Calculated properties

Task: estimate the r2SCAN result for MnNi₇ [Fm3̄m] (-2.25% (001) biaxial strain, out-of-plane dimension fixed).
Answer: magnetization M 1.02 μB/atom